Within hybrid DFT (HSE06), double perovskite Cs2NaErCl6 (remark: 4f levels left out) is found to have a calculated band gap of 6.71 eV. Cd2 Hg1 Se3 (Cc) was studied in r2SCAN+rVV10, where its Hg 5d orbital occupancy per atom equals 10, its normalized first moment of the occupied Hg 5d projected density of states about the VBM equals -6.33 eV, its Cd 4d orbital occupancy per atom equals 10, its normalized first moment of the occupied Cd 4d projected density of states about the VBM equals -8.02 eV, its Se 4p orbital occupancy per atom equals 5.1 and its normalized first moment of the occupied Se 4p projected density of states about the VBM equals -2.18 eV. Within r2SCAN+U, ErVF6 (Fm-3m) is found to have a density of states effective mass for electrons of 2.9 mₑ, a conduction band effective density of states Nc at room temperature of 1.3e+20 cm^-3, an E(next same-spin CB) − E(lowest CB) of 2.11 eV, an exchange splitting between the conduction band minima of the two spin channels of 1.23 eV, a hole effective mass mp* of 16 mₑ and an effective hole mass for density of states calculations of 15 mₑ. Au1 Ga2 Sc3 (P4/mmm) was studied in DFT (r2SCAN), where its gallium electric field gradient (Vzz) equals 0.52 ×10²¹ V/m², its EFG asymmetry (Ga) equals 0.00, its magnitude of the Ga quadrupole coupling constant equals 2.14 MHz and its maximum gallium nuclear quadrupole resonance (NQR) frequency equals 1.07 MHz. TmSb (Pm-3m) was studied in r2SCAN+rVV10, where its real part of the dielectric function at 633 nm equals 3.1 and its absorptive part ε2 of the complex permittivity for 633 nm light equals 5.3. Within r2SCAN+rVV10, C2H8N4O4Se (P-1) is found to have a stiffness matrix element C24 of -0.7 GPa, a stiffness matrix element C25 of -2.9 GPa, a stiffness matrix element C26 of 0.7 GPa, a stiffness matrix element C34 of -11.2 GPa, a stiffness matrix element C35 of -8.8 GPa and a stiffness matrix element C36 of 5.0 GPa. Within r2SCAN+U, CaFe2Si4O12 (C2) is found to have an electron effective mass along the c axis of 24 mₑ. sodium lanthanum sulfide (R-3m) was studied in r2SCAN+rVV10, where its energy separation between the two highest valence bands equals 0.02 eV.